{"compound": "Cr3 K1 O8", "space_group": "C2/m", "method": "r2SCAN+U", "net spin moment [Bohr magnetons per atom]": 0.0}
{"compound": "Ir5 La3 Si1", "space_group": "C2/m", "method": "DFT (PBE)", "net spin moment [Bohr magnetons per atom]": 0.0}
{"compound": "Cs2SnO2S", "space_group": "Cmcm", "method": "r2SCAN+rVV10", "net spin moment [Bohr magnetons per atom]": 0.0}
{"compound": "Mg2 O4 Pd1", "space_group": "Imma", "method": "DFT (PBE)", "net spin moment [Bohr magnetons per atom]": 0.0}
{"compound": "Mn1 N2 Rb1", "space_group": "Fd-3m", "method": "r2SCAN meta-GGA", "net spin moment [Bohr magnetons per atom]": 0.0}
{"compound": "BiGaO3", "space_group": "Pcca", "method": "r2SCAN meta-GGA", "net spin moment [Bohr magnetons per atom]": 0.0}
{"compound": "Cl1 N1 Si1", "space_group": "Pca2_1", "method": "rev-vdW-DF2", "net spin moment [Bohr magnetons per atom]": 0.0}
{"compound": "Be1 O1", "space_group": "Pm-3n", "method": "r2SCAN meta-GGA", "net spin moment [Bohr magnetons per atom]": 0.0}
{"compound": "Ag1 Rb1 Te3 Ti1", "space_group": "P2_1/m", "method": "r2SCAN+rVV10", "net spin moment [Bohr magnetons per atom]": 0.0}
{"compound": "Al1 Cs1 F6 Zn1", "space_group": "Imma", "method": "r2SCAN meta-GGA", "net spin moment [Bohr magnetons per atom]": 0.0}
{"compound": "Li4 Nb1 Ni3 O8", "space_group": "R-3m", "method": "r2SCAN meta-GGA", "remark": "the magnetic order is undecided", "net spin moment [Bohr magnetons per atom]": 0.3}
{"compound": "Hf5 In2 O13", "space_group": "P1", "method": "DFT (PBE)", "net spin moment [Bohr magnetons per atom]": 0.0}
{"compound": "KTaF6", "space_group": "Fm-3m", "method": "DFT (PBE)", "net spin moment [Bohr magnetons per atom]": 0.0}
{"compound": "B1 Ru2 W1", "space_group": "C2/m", "method": "r2SCAN meta-GGA", "net spin moment [Bohr magnetons per atom]": 0.0}
{"compound": "Sr2CrWO6", "space_group": "I4/m", "method": "r2SCAN meta-GGA", "net spin moment [Bohr magnetons per atom]": 0.2}
{"compound": "NaInI4", "space_group": "F222", "method": "DFT (PBE)", "net spin moment [Bohr magnetons per atom]": 0.0}
{"compound": "Na1 Ni2 Se4", "space_group": "C2/m", "method": "r2SCAN+rVV10", "remark": "the magnetic order is undecided", "net spin moment [Bohr magnetons per atom]": 0.1}
{"compound": "Ca1 Co2 Si2", "space_group": "I4/mmm", "method": "DFT (PBE)", "net spin moment [Bohr magnetons per atom]": 0.0}
{"compound": "B5 Sc1 W4", "space_group": "Cmcm", "method": "r2SCAN meta-GGA", "net spin moment [Bohr magnetons per atom]": 0.0}
{"compound": "Cu2HfGa", "space_group": "Fm-3m", "method": "r2SCAN meta-GGA", "net spin moment [Bohr magnetons per atom]": 0.0}
{"compound": "Cr2 Ga3 Zr3", "space_group": "P6_3/mcm", "method": "DFT (PBEsol)", "net spin moment [Bohr magnetons per atom]": 0.0}
{"compound": "La2MoO6", "space_group": "C2/m", "method": "r2SCAN meta-GGA", "net spin moment [Bohr magnetons per atom]": 0.0}
{"compound": "Co1 Fe5 P2", "space_group": "C2", "method": "DFT (PBE)", "net spin moment [Bohr magnetons per atom]": 1.3}
{"compound": "Hf5 Os4 Pd1", "space_group": "P4/mmm", "method": "DFT (PBE)", "net spin moment [Bohr magnetons per atom]": 0.0}
{"compound": "B1 O4 Ta1", "space_group": "I4_1/a", "method": "r2SCANh", "net spin moment [Bohr magnetons per atom]": 0.0}
{"compound": "BaBe3Te4", "space_group": "Ama2", "method": "r2SCAN+rVV10", "net spin moment [Bohr magnetons per atom]": 0.0}
{"compound": "cubic KBH4", "space_group": "F-43m", "method": "r2SCAN meta-GGA", "net spin moment [Bohr magnetons per atom]": 0.0}
{"compound": "Ba3 K4 O15 V4", "space_group": "R-3m", "method": "r2SCAN+U", "net spin moment [Bohr magnetons per atom]": 0.0}
{"compound": "Rb2CoO2", "space_group": "I4/mmm", "method": "r2SCAN+rVV10", "remark": "the magnetic order is undecided", "net spin moment [Bohr magnetons per atom]": 0.0}
{"compound": "C2 P1 S2 Ta5", "space_group": "P3m1", "method": "r2SCAN+rVV10", "net spin moment [Bohr magnetons per atom]": 0.0}
{"compound": "Ir1 Si4 Zr4", "space_group": "C2/m", "method": "r2SCAN meta-GGA", "net spin moment [Bohr magnetons per atom]": 0.0}
{"compound": "C2 Na2 O4", "space_group": "P-1", "method": "HSE06 hybrid DFT", "net spin moment [Bohr magnetons per atom]": 0.0}